Computed values

Crystal & Space group & System & Functional & Maximum site-projected spin moment [μB] \\
\hline
TiTaO$_4$ & P$\bar{4}$2$_1$m, No. 113 & -2.25% biaxial strain in the (001) plane & HSE06 & 0.867 \\
Na$_3$Li$_4$VO$_6$ & R3, No. 146 & - & PBE+U & 0.000 \\